Calculated properties

interstitial H in non-crystalline Sn-Zn oxide of metal ratio Sn:Zn = 1:2 | HSE06 (relaxed in HSE06) (remark: a learned potential made the glass; not checked against measurements) | σ(Em,min) over sites, proton hop to another O, q = +1: 0.31 eV
zinc-blende GaAs [No. 216], vacancy–B complex (V_Ga–B_Ga), charge 0, spin 3/2, about Cs symmetry, nucleus: As with 3 Ga at 2.45 to 2.46 Å, 4.33 Å from the atom with the most spin | DD-PBE0 on HSE06 geometries (remark: the ground state is unsure; rough, as it's sensitive to the k-mesh) | CQ(⁷⁵As): 100 MHz
amorphous InZnO_x (In/Zn = 2/1), O atom (of those within 4 Å) whose 1s level changes most at an O vacancy (charge +2) | r2SCAN with a full core hole (remark: such values missed their lab check; a learned potential made the glass; some sites aren't minima in HSE06; some sites include a lasting rearrangement of the glass) | 1σ spread of the O K-edge absorption centroid over 35 sites: 0.19 eV | O K-edge XAS centroid (528–548 eV, 1 eV broadening, calibrated to the measured ZnO peak), averaged over the 4 sites bonded to 2 In and 1 Zn: 538.24 eV | O K-edge XAS centroid (528–548 eV, 1 eV broadening, calibrated to the measured ZnO peak), averaged over the 3 sites bonded to 2 In and 2 Zn: 538.35 eV | spectral center of mass of the oxygen K-edge XAS within 528–548 eV, after 1 eV broadening and alignment to the measured ZnO peak, mean over the 4 oxygen sites 3-fold coordinated by indium: 538.32 eV | O K-edge XAS centroid (528–548 eV, 1 eV broadening, calibrated to the measured ZnO peak), averaged over the 9 sites bonded to 3 In and 1 Zn: 538.17 eV | spectral center of mass of the oxygen K-edge XAS within 528–548 eV, after 1 eV broadening and alignment to the measured ZnO peak, mean over the 12 oxygen sites 4-fold coordinated by indium: 538.11 eV
gaseous AlH2(NiPr2), name: (diisopropylamido)dihydridoaluminium | binary-encounter-Bethe (BEB) theory on G0W0 levels//ωB97X-D3(BJ) (remark: not checked against measurements) | electron energy at the peak of the ionisation cross section: 70 eV
amorphous InGaO_x (In/Ga = 3/1), O atom (bonded to 2 In and 1 Ga; 3.65 Å from the defect) at an O vacancy (charge +2; the missing O was bonded to 3 In; nearest metals In at 2.5 Å, In at 2.6 Å, In at 2.9 Å, Ga at 3.1 Å and In at 3.2 Å) | DFT (r2SCAN) (remark: such values missed their lab check; a learned potential made the glass; includes a lasting rearrangement of the glass) | electric quadrupole coupling constant C_Q of the O-17 nucleus: -2.88 MHz | quadrupolar asymmetry parameter ηQ: 0.76
decomposition of adsorbed Si₃H₈ to adsorbed SiH₃SiHSiH₃ and adsorbed H on silicon-terminated NbSi₂(101̄2) with 13.7 preadsorbed silicon atoms per square nanometer, 1.53 nm² cell | harmonic transition-state theory on rev-vdW-DF2 (remark: this method missed its lab check on clean surfaces' barriers; the layer has a lower arrangement that the search missed) | log10(kf/s⁻¹) at 200 °C: 6.3 | log10(kf/s⁻¹) at 300 °C: 7.3 | log10(kf/s⁻¹) at 400 °C: 7.9 | log10 of the reverse rate constant in s⁻¹ at 300 °C, per site at unit coverages: -0.2 | log10 of the reactive uptake coefficient per gas-surface collision at T = 300 °C: -4.1
amorphous InZnO_x (In/Zn = 1/2), O atom (bonded to 1 In and 3 Zn; to 2 In and 2 Zn without the defect; 2.58 Å from the defect) at an O vacancy (charge +2; the missing O was bonded to 2 In and 2 Zn; nearest metals Zn at 2.3 Å, Zn at 2.3 Å, In at 2.7 Å, In at 3.0 Å and Zn at 3.0 Å) | LAK on r2SCAN geometries (remark: such values missed their lab check; a learned potential made the glass) | electric quadrupole coupling constant C_Q of the O-17 nucleus: 1.64 MHz
amorphous GaZnO_x (Ga/Zn = 1/5), O atom (neighbours Zn at 1.93 Å (which has 4 O), Zn at 1.93 Å (4 O), Zn at 1.93 Å (4 O); 3.76 Å from the defect) at an O vacancy holding one H (charge +1; as H on metal; the missing O was bonded to 1 Ga and 2 Zn; nearest metals Ga at 1.7 Å, Zn at 1.9 Å, Zn at 2.1 Å, Ga at 3.2 Å and Zn at 3.2 Å) | HSE06 on r2SCAN geometries (remark: such values missed their lab check; a learned potential made the glass) | electric quadrupole coupling constant C_Q of the O-17 nucleus: 5.28 MHz | quadrupolar asymmetry parameter ηQ: 0.63